We ran PET-OMAD-S (machine-learned potential) on Zr$_2$Zn$_2$GaSn in P-6m2, hexagonal (remark: without LO-TO splitting) and found that its highest zone-center phonon is 251 cm-1.

We ran r2SCAN+D3(BJ) on As3P in P-1 (remark: without LO-TO splitting) and found that its highest zone-center phonon is 355 cm-1.

When SrCaTi2N4 in P4mm is calculated with SevenNet-l3i5 (machine-learned potential) (remark: without LO-TO splitting), the highest zone-center phonon is 798 cm-1.

We ran rev-vdW-DF2 on LaPt$_2$Ge$_2$ in I4/mmm, tetragonal (remark: without LO-TO splitting) and found that its highest zone-center phonon is 217 cm-1.